DFT results

CSi (P63mc), substitutional In on the Si site at the C core of the basal 30° Shockley partial dislocation, 4H polytype, Burgers vector 1/3⟨1-100⟩, line along ⟨11-20⟩, glide plane (0001), core structure: glide set, with its core atoms paired along the line, one defect per 12.3 Å of line | dielectric-dependent r2SCAN hybrid on r2SCAN geometries (remark: the same calculation in r2SCAN missed its lab check in Si) | defect–dislocation binding energy for q = -1, positive for attraction 0.94 eV
Ru (P63/mmc), F interstitial at the 1/3⟨11-20⟩{1-100} edge dislocation, b = 1/3⟨11-20⟩, line direction [0001], slip plane (1-100), one defect per 8.5 Å of dislocation line | RPBE on PBEsol geometries (remark: the same calculation in r2SCAN missed its lab check in other metals) | binding energy to the dislocation (positive = attractive) 3.70 eV
Si (Fd-3m), 30° Shockley partial dislocation with an C interstitial, Burgers vector 1/6⟨112⟩, line along ⟨110⟩, glide plane (111), core structure: glide set, with its core atoms paired along the line, one defect per 15.4 Å of line | HSE06 on r2SCAN geometries (remark: the same calculation in r2SCAN missed its lab check) | defect–dislocation binding energy for q = 0, positive for attraction 1.58 eV
Mo (Im-3m), substitutional Pt on the Mo site at the 1/2⟨111⟩ 71° mixed dislocation, b = 1/2⟨111⟩, line direction ⟨111⟩, slip plane (110), defect spacing of 8.1 Å along the line | RPBE on PBEsol geometries (remark: the same calculation in r2SCAN missed its lab check in other metals) | binding energy to the dislocation (positive = attractive) 0.86 eV
Cu (Fm-3m), interstitial B at the 1/2⟨110⟩ edge dislocation, Burgers vector 1/2⟨110⟩, line along ⟨112⟩, glide plane (111), one defect per 8.7 Å of line | PBEsol (remark: the same calculation in r2SCAN missed its lab check) | binding energy to the dislocation (positive = attractive) 0.62 eV
GaAs (F-43m), C on Ga's site at the Ga core of the 90° Shockley partial, Burgers vector 1/6⟨112⟩, line along ⟨110⟩, glide plane (111), core structure: glide set, with the double-period reconstruction, one defect per 16.0 Å of line | HSE06 on r2SCAN geometries (remark: the same calculation in r2SCAN missed its lab check in Si; includes the potential of a charged line, which depends on the cell) | defect–dislocation binding energy for q = +1, positive for attraction 1.26 eV
Ge (Fd-3m), Al dopant on the Ge lattice site at the Shockley partial with 30° between its line and Burgers vector, Burgers vector 1/6⟨112⟩, line along ⟨110⟩, glide plane (111), core structure: glide set, with its core atoms paired along the line, one defect per 16.1 Å of line | HSE06 on r2SCAN geometries (remark: the same calculation in r2SCAN missed its lab check in Si; an electronic state is unsure) | defect–dislocation binding energy for q = -1, positive for attraction 0.24 eV
Ir (Fm-3m), Ag_Ir at the 60° 1/2⟨110⟩ dislocation, b = 1/2⟨110⟩, line direction ⟨110⟩, slip plane (111), defect spacing of 8.1 Å along the line | RPBE on PBEsol geometries (remark: the same calculation in r2SCAN missed its lab check in other metals) | binding energy to the dislocation (positive = attractive) 0.83 eV
W (Im-3m), substitutional P (W site) at the 1/2⟨111⟩ dislocation of screw character, Burgers vector b = 1/2⟨111⟩, ξ = ⟨111⟩, linear defect density of 1 per 8.2 Å | PBEsol (remark: the same calculation in r2SCAN missed its lab check) | binding energy to the dislocation (positive = attractive) 1.15 eV
Ti (P63/mmc), Si on Ti's site at the prismatic ⟨a⟩ edge dislocation, Burgers vector 1/3⟨11-20⟩, line along [0001], glide plane (1-100), one defect per 9.2 Å of line | RPBE on PBEsol geometries (remark: the same calculation in r2SCAN missed its lab check in other metals) | binding energy to the dislocation (positive = attractive) 0.51 eV
Al (Fm-3m), Ta on Al's site at the 1/2⟨110⟩ 60° dislocation, Burgers vector 1/2⟨110⟩, line along ⟨110⟩, glide plane (111), one defect per 8.5 Å of line | RPBE on PBEsol geometries (remark: the same calculation in r2SCAN missed its lab check; only the best place tried, as it's hardly bound or is repelled) | binding energy to the dislocation (positive = attractive) -0.01 eV
GaN (P63mc), hydrogen on the nitrogen site at the undissociated basal-plane screw dislocation, Burgers vector 1/3⟨11-20⟩, line along ⟨11-20⟩, core structure: shuffle set, in the middle of a six-membered ring, one defect per 12.7 Å of line | dielectric-dependent r2SCAN hybrid on r2SCAN geometries (remark: the same calculation in r2SCAN missed its lab check in Si) | defect–dislocation binding energy for q = +2, positive for attraction 1.89 eV
Co (P63/mmc), Pd on Co's site at the basal ⟨a⟩ edge dislocation, Burgers vector 1/3⟨11-20⟩, line along ⟨1-100⟩, glide plane (0001), one defect per 8.7 Å of line | r2SCAN on RPBE geometries (remark: this method missed its lab check in other metals; this method wrongly puts fcc cobalt below hcp) | binding energy to the dislocation (positive = attractive) 0.22 eV
AlN (P63mc), O_N at an (a+c)-type threading mixed dislocation, b = (1/3)⟨11-23⟩, u = [0001], gliding on (1-100), lowest-energy core of those found, linear defect density 1/(10.0 Å) | r2SCAN (remark: this method missed its lab check in Si; may not be converged with the cell's size) | binding energy to the dislocation (positive = attractive) at a Fermi level 0.9 eV above the VBM 1.67 eV | binding energy to the dislocation (positive = attractive) at a Fermi level 3.58 eV above the VBM 2.62 eV
Rh (Fm-3m), Ir on Rh's site at the 1/2⟨110⟩ edge dislocation, Burgers vector 1/2⟨110⟩, line along ⟨112⟩, glide plane (111), one defect per 9.3 Å of line | r2SCAN on PBEsol geometries (remark: this method missed its lab check in other metals; only the best place tried, as it's hardly bound or is repelled) | binding energy to the dislocation (positive = attractive) 0.01 eV